| Formula | Symmetry | Case | Functional | Remark | Result |
|---|---|---|---|---|---|
| CuAu-I ordered InGaAs2 | P-4m2 | vacancy of In, net spin 1 μB at charge 0 and 2 μB at charge -1 | HISS | one vibration describes it poorly; such values missed their lab check | effective harmonic phonon energy of the q = 0 potential energy curve in the 0/-1 configuration coordinate diagram 8 meV; HR factor, q = -1, starting at the q = 0 geometry 59; effective harmonic phonon energy of the q = -1 potential energy curve in the 0/-1 configuration coordinate diagram 9 meV; 0 K emission peak width (FWHM) for capture of a CBM electron by the 0 charge state 0.16 eV |
| Si | - | Pt_Si-Sn_Si pair, total magnetic moment 0 μB for q = 0 and 1 μB for q = -1 | HISS | the spin is unsure; such barriers missed their lab check, and real ones can be far lower | E_b (Marcus), electron capture, q = 0 0.04 eV; Marcus hole-capture barrier, q = -1 2.01 eV |
| gaseous Se(SiH3)2 | - | name: bis(silyl)selenium | ωB97M-V without VV10//ωB97X-D3(BJ) | - | molecular dipole moment 0.75 D |
| pseudomorphic Pt on W(110) | - | - | RPBE | the same calculation in r2SCAN+rVV10 missed its lab check on wetting | ΔE per atom for adding monolayer 1 from unstrained bulk metal (< 0 for wetting) -1.07 eV; layer-resolved formation energy per atom, ML 2, relative to unstrained bulk metal 0.01 eV; layer-resolved formation energy per atom, ML 3, relative to unstrained bulk metal 0.19 eV; surface energy change Δγ at 1 ML, with the film metal referenced to its bulk -2.38 J m⁻²; E_b per atom at 1 ML vs. free atoms (positive = bound) 5.90 eV; energy per atom for the first ML to go subsurface, under the outermost substrate layer 1.04 eV |
| reaction Ru(C2H5)Cp(CO)2* → RuCp(CO)2* + C2H5* on Ru(10-11) | - | - | harmonic transition-state theory on RPBE//rev-vdW-DF2 | further bonds break past the saddle | decadic logarithm of the forward rate coefficient in s⁻¹ at 200 °C 7.1; decadic logarithm of the forward rate coefficient in s⁻¹ at 300 °C 8.3; decadic logarithm of the forward rate coefficient in s⁻¹ at 400 °C 9.1; log10 of the reverse rate constant in s⁻¹ at 300 °C, per site at unit coverages -6.3; log10 of the reactive sticking coefficient at 300 °C -5.5 |
| the reaction Al(dmap)I2* → AlI2* + dmap* on Al-terminated θ-CuAl2(001) | - | dmap: 1-dimethylamino-2-propoxide | rev-vdW-DF2 | this method puts whole depositions too far uphill | reaction energy with each species adsorbed separately 0.15 eV |
| oxidative attack of HOCl on the Si–Ge bond of the Si(GeH3)(OH)2–GeH3 cluster model of SiGe in water | - | with 3 extra water molecules treated explicitly, 1 mol L⁻¹ etchant, oxidation via a multistep mechanism | ωB97M-V/C-PCM//B3LYP-D4 | this method missed its lab check; ωB97M-V's barriers for Ge and SiGe are far above those from measured etch rates | largest free energy barrier at 25 °C measured from the reactants or any preceding minimum 95.4 kJ/mol; log₁₀(k_TST/s⁻¹) per bond (25 °C, [etchant] = 1 M) -3.9 |
| the C54 TiSi2(001) / 6.8 H atoms per nm² / C54 TiSi2(001) junction | - | listed from the bottom up, close-packed rows parallel, with a the shortest axis and c the longest | PBEsol + Landauer transport | the same calculation in r2SCAN missed its lab check on sharp joins of pure metals; an idealized interface | specific resistance 1.17 fΩ m²; mean probability of electron backscattering at the interface 38.6 %; conductance per area from the Landauer formula 0.3302 ×10¹⁵ S/m² |